Calculated properties

formula  space group  system  method  remark  result
Cu (copper)  Fm-3m, No. 225  substitutional Ti-F pair (both on Cu sites), 108-site supercell, 4.43 Å apart, on lattice sites 4.37 Å apart, sharing 1 host neighbour  PBEsol on rescaled r2SCAN geometries  the same calculation in r2SCAN missed its lab check on indium's pairs in Cu and Ag  binding energy (positive if they attract) 0.053 eV
Mo  Im-3m  Ni-O pair (Ni on Mo's site and interstitial O), 108-site supercell  PBEsol on rescaled r2SCAN geometries  not checked against measurements; the interaction reaches far, so further shells and periodic images may matter  binding energy (of the most stable configuration found, positive if they attract) 1.162 eV
Ru (elemental ruthenium)  P63/mmc, No. 194  Mn_Ru–Mn_Ru defect pair, 96-site supercell  r2SCAN meta-GGA  this method missed its lab check on indium's pairs in Cu and Ag; the functionals find different magnetic states; this functional magnetizes the host in some of these cells, perhaps spuriously  binding energy (of the most stable configuration found, positive if they attract) 0.097 eV
Co (cobalt metal)  Fm-3m, No. 225  interstitial O paired with Cu substituting for Co, 108-site supercell  RPBE on rescaled r2SCAN geometries  not checked against measurements  binding energy (of the most stable configuration found, positive if they attract) 0.072 eV
Al (aluminium)  Fm-3m, No. 225  Cu on one Al site paired with S displaced from the center of a second, vacant Al site, 108-site supercell, 3.11 Å apart, on lattice sites 2.82 Å apart, sharing no host neighbours, S beside 3 Al  PBEsol on rescaled r2SCAN geometries  the same calculation in r2SCAN missed its lab check on indium's pairs in Cu and Ag; may include binding to the vacancy beside S; may not be converged with the k-mesh  binding energy (positive if they attract) 0.013 eV
Ir  Fm-3m  F-O pair (F off-centre on a vacant Ir site and O off-centre on a vacant Ir site), 108-site supercell, 2.28 Å apart, on lattice sites 2.72 Å apart, sharing no host neighbours, F beside 2 Ir, O beside 3 Ir  RPBE on rescaled r2SCAN geometries  the same calculation in r2SCAN missed its lab check on indium's pairs in Cu and Ag; may include binding to the vacancies beside the guests; the interaction reaches far, so further shells and periodic images may matter  binding energy (positive if they attract) 1.380 eV
NiAl (nickel monoaluminide)  Pm-3m, No. 221  H_i-O_Ni defect pair (O off-center), CsCl type structure, 108-site supercell, 2.47 Å apart, sharing 2 host neighbours, H beside 2 Ni and 2 Al, O beside 4 Al and 1 Ni  PBEsol on rescaled r2SCAN geometries  not checked against measurements; the lone H has another site of nearly the same energy; may include binding to the vacancy beside O  binding energy (positive if they attract) 0.086 eV
NiSi (nickel monosilicide)  Pnma, No. 62  interstitial H paired with Pt substituting for Ni, MnP type structure, 96-site supercell, 2.18 Å apart, sharing 1 host neighbour, H beside 2 Ni and 2 Si  r2SCAN meta-GGA  not checked against measurements  binding energy (positive if they attract) -0.219 eV